DFT results

Task: estimate the transition-state theory on rev-vdW-DF2//r2SCAN+rVV10 result for (1,3-cyclohexadiene)(p-cymene)ruthenium adsorbed on amorphous SiO2 with 4.1 OH per nm² (1.45 nm² cell) (remark: not checked against measurements; one patch of a glass that a learned potential made; the slab has a lower form).
Answer: kB T² d ln k_des/dT for molecular desorption at 250 °C 0.99 eV, log10 of the molecular desorption rate constant in s⁻¹ at 150 °C 7.2, log10 of the molecular desorption rate constant in s⁻¹ at 250 °C 9.5, log10 of the molecular desorption rate constant in s⁻¹ at 350 °C 11.0 and log10 of the molecular desorption rate constant in s⁻¹ at 450 °C 12.1

Q: What does HSE06 on r2SCAN geometries give for an O atom (neighbours Ga at 1.97 Å (which has 5 O), Zn at 2.01 Å (4 O), In at 2.06 Å (5 O), In at 2.27 Å (6 O); 3.12 Å from the defect) at interstitial H (charge -1; as H on metal; nearest metals Ga at 1.8 Å, In at 2.0 Å, Zn at 2.4 Å, In at 2.5 Å and Ga at 2.8 Å) in amorphous In-Ga-Zn-O (In:Ga:Zn = 3:2:1) (remark: such values missed their lab check; a learned potential made the glass; usually not the lowest form at this charge; includes a lasting rearrangement of the glass)?
A: The ¹⁷O C_Q is -2.99 MHz and the EFG asymmetry parameter η is 0.69.

Q: What does ωB97M-V/C-PCM//B3LYP-D4 give for the aqueous cleavage of the Si-C bond of Si(OH)3-C≡CH (a cluster model of a low-k film, as made or after a plasma) by F⁻ (3 further explicit waters, etchant at 1 mol/L, an alternative to the lowest path found, associative path) (remark: this method missed its lab check)?
A: The activation free energy at 25 °C (largest rise from the reactants or any earlier minimum) is 44.3 kJ mol⁻¹.

Q: What does ωB97M-V without VV10//ωB97X-D3(BJ) give for gaseous B(CO) (name: carbonylboron)?
A: The μ_tot is 0.98 D.

Task: estimate the scalar-relativistic LDA result for the H + Ag system (two neutral atoms in free space) (lowest state found, referenced to the free atoms) (remark: not checked against measurements).
Answer: interaction potential at an internuclear distance of 1.2 Å -1.070 eV and interaction potential at an internuclear distance of 1.3 Å -2.093 eV

Q: What does harmonic transition-state theory on rev-vdW-DF2 give for the reaction Mo(CH2CHCH2)Cp(CO)2* → Mo(CH2CHCH2)Cp(CO)* + CO* on Mo(110) precovered with 1.7 (Cp) per nm² (lateral cell area: 1.75 nm²) (remark: this method missed its lab check on clean surfaces' barriers; may be too fast, as any rise to the separated fragments isn't counted)?
A: The log10 of the reactive sticking coefficient at 300 °C, neglecting site blocking by the layer is 0.0.

Q: What does r2SCAN+rVV10 give for the 180° domain wall on (11-20) in wurtzite Al0.750Mg0.125Ti0.125N (the armchair inversion boundary, one random arrangement of 240 sites)?
A: The monodomain lattice parameter a is 3.166 Å and the c (single domain) is 4.990 Å.

Task: estimate the LDA result for wz-AlN:Zn,Ti with 16.7% Zn and 16.7% Ti as percentages of all cation sites ((0001) film, -3% biaxial strain, one Al32Zn8Ti8N48 SQS, single-domain) (remark: not checked against measurements).
Answer: stiffness tensor element c11 370 GPa, stiffness tensor element c12 180 GPa, stiffness tensor element c13 139 GPa, stiffness tensor element c33 377 GPa and stiffness tensor element c44 77 GPa

Task: estimate the RPBE//r2SCAN+rVV10 result for the reaction AsH3(g) → AsH2* + H* (dissociative adsorption) at the two atoms of one dimer (bare Si and bare Si) on clean Si(001)-2×1, calculated in a cell of four dimers (1.18 nm² cell) (remark: r2SCAN+rVV10 missed its lab check on barriers).
Answer: Ea from the adsorbed state 0.53 eV, ΔE‡ measured from the infinitely separated reactants 0.11 eV and reverse activation energy 1.99 eV

Q: What does PBE0-D3(BJ)//ωB97X-D3(BJ) give for the gas-phase dissociative electron attachment e⁻ + In(SiCl3)Cl2 → In(SiCl3)Cl⁻ + Cl (remark: not checked against measurements)?
A: The thermochemical threshold at 0 K is 0.58 eV.

Task: estimate the r2SCAN result for a Ga atom (neighbours O at 1.82, 1.84, 1.84 and 1.90 Å; nearest metal In at 3.01 Å; 2.5 Å from the defect) at interstitial H (charge +1; as a hydroxyl; nearest metals Ga at 2.5 Å, Zn at 2.5 Å, Zn at 2.7 Å, Ga at 2.8 Å and Ga at 3.0 Å) in amorphous-phase InGaZnO4 (remark: not checked against measurements; a learned potential made the glass; includes a lasting rearrangement of the glass; without the cell's charged background, about 0.2 eV higher per unit of positive charge; with the core hole its sign may differ).
Answer: Ga 1s binding energy shift without final-state effects, relative to the Ga average in the defect-free film 0.21 eV and Ga 1s BE shift (initial state only, same atom, defective minus pristine) 0.68 eV

Task: estimate the r2SCAN+rVV10 result for a perovskite-type SrTiO3/BaTiO3 superlattice with (111) interfaces (3 and 1 cation planes in turn, stress-free, space group Cm) (remark: not checked against measurements).
Answer: CN_eff(Ba) 12.0, greatest distance of any Ba atom from its ideal site 0.05 Å, average distance from Ti to its bonded neighbors 1.952 Å, min. Ti bond length 1.891 Å, CN_eff(Ti) 5.8 and greatest distance of any Ti atom from its ideal site 0.11 Å

Task: estimate the RPBE result for Cr on Co's site in fluorite-type CoSi2 (Fm-3m) (remark: not checked against measurements).
Answer: dE_f/dε for uniaxial stress ∥ [100] (ε > 0 in tension, max. over orientations) 37 meV/%

Q: What does PBE0-D3(BJ)//ωB97X-D3(BJ) give for gaseous SnCl3I (name: trichloroiodotin) (remark: not checked against measurements)?
A: The IE_v is 10.31 eV, the adiabatic ionization energy is 9.84 eV and the adiabatic electron affinity is 2.67 eV.

Task: estimate the optB88-vdW//rev-vdW-DF2 result for CH3NC on the silicon-terminated (021) surface of C49-phase TiSi2 (lattice parameters a < c < b) (remark: the same calculation in rev-vdW-DF2 missed its lab check).
Answer: ΔEf (vs. CH4(g), NH3(g), H2(g)) 2.33 eV

Task: estimate the r2SCAN+rVV10//rev-vdW-DF2 result for orthorhombic titanium tetrafluoride (Pnma) (remark: not checked against measurements; has imaginary modes).
Answer: ΔfG at T = 200 °C, harmonic, referenced to Ti(s) + F2(g) at p(F2) = 1 bar -3.338 eV atom⁻¹, ΔfG at T = 300 °C, harmonic, referenced to Ti(s) + F2(g) at p(F2) = 1 bar -3.276 eV atom⁻¹ and ΔfG at T = 400 °C, harmonic, referenced to Ti(s) + F2(g) at p(F2) = 1 bar -3.216 eV atom⁻¹

Task: estimate the transition-state theory on optB88-vdW//r2SCAN+rVV10 result for the reaction O-H* + HfCl4 → O-HfCl3* + HCl at a full inhibitor layer of butylphosphonic acid (bound by BuPO3H2 + OH* → PC4H10O3* + H2O; 5.4 per nm²), less one molecule per cell, on non-crystalline Al2O3 with 7.2 surface OH groups per square nanometer (at a gas pressure of 10 Pa, in a 1.11 nm² simulation cell) (remark: not checked against measurements; from a constrained structure, not a true saddle; one patch of a glass that a learned potential made; the products lie above the transition state; the reference layer relaxed to a lower form; the slab has a lower form; the top may be a constrained point on the way into the layer; with estimated vibrations).
Answer: log10 of net reaction events per site per second at 150 °C, disregarding competing reactions -0.9, log10 of net reaction events per site per second at 250 °C, disregarding competing reactions -0.4 and log10 of net reaction events per site per second at 350 °C, disregarding competing reactions -0.1

Q: What does PBE0-D3(BJ)//ωB97X-D3(BJ) give for the gas-phase dissociative electron attachment e⁻ + Ge(SiMe3)Cl3 → Ge(SiMe3)Cl2 + Cl⁻ (remark: not checked against measurements)?
A: The thermochemical threshold at 0 K is 0.34 eV.

Task: estimate the BEEF-vdW on rescaled rev-vdW-DF2 geometries result for Ge-substituted IrSi(011) (Si-terminated, one Si → Ge, site depth 4.5 Å) (cell edges b₀ < a₀ < c₀) (remark: the same calculation in rev-vdW-DF2 missed its lab check on pure metals).
Answer: E_f(Ge_Si) with respect to solid Ge and Si 0.90 eV

Task: estimate the PBEsol result for O at the coincidence interface of Rh(111) with N-terminated TiN(111) (one solute atom per 1.00 nm², matched at 16:13 surface cells, rotated by 13.9°, TiN strained by -0.4% and -0.4%) (remark: the same calculation in r2SCAN missed its lab check; an idealized interface, with no sites tried inside the TiN).
Answer: ΔW_sep per solute atom (Rice-Wang), solute on the Rh fracture surface, negative for embrittlement -2.31 eV

Task: estimate the ωB97M-V/SMD//B3LYP-D4 with no outer waters result for Fe(CH3S)(H2O)5²⁺ (aq) (octahedral, sextet, ligand bound by 1 thiol S; ligand, in any protonation state: methanethiolate) (remark: a ligand is largely a radical, so the oxidation state is only formal).
Answer: Wiberg bond order from Fe to the ligand's thiol S 0.83, lowest Wiberg index between iron and an aqua ligand 0.14 and highest Wiberg bond index (WBI) between Fe and a coordinated water molecule 0.20

Task: estimate the r2SCAN on HSE06 geometries result for O-site P in magnesium oxide (charge +2, spin 1/2, about C2 symmetry, nucleus: O with 6 Mg at 2.08 to 2.14 Å, 3.22 Å from the atom with the most spin, mean of 2 alike) (remark: this charge is never the stable one).
Answer: CQ(¹⁷O) 0.63 MHz and N↑ − N↓ in the atom's Voronoi cell 0.020 electrons

Q: What does rev-vdW-DF2 give for decomposition of adsorbed Al(CH3)Cl to adsorbed AlCl and adsorbed CH3 on Al/Ir-terminated IrAl(110) (remark: this method puts whole depositions too far uphill)?
A: The reaction energy with each species adsorbed separately is -0.11 eV.

Q: What does LC-ωPBE-D3(BJ)/SMD//B3LYP-D4 with no outer waters give for the aqueous conversion of [Sb(HPO4)(OH)2(H2O)]⁻ (seesaw, singlet, ligand bound by 1 phosphoryl O, protonated at phosphoryl O) to [Sb(HPO4)(OH)2]⁻ (trigonal pyramidal, singlet, ligand bound by 1 phosphoryl O, protonated at phosphoryl O) (balanced by liquid water; ligand, in any protonation state: phosphate) (remark: not checked against measurements)?
A: The standard Gibbs energy change (ΔG°, 25 °C) is -8.6 kJ mol⁻¹.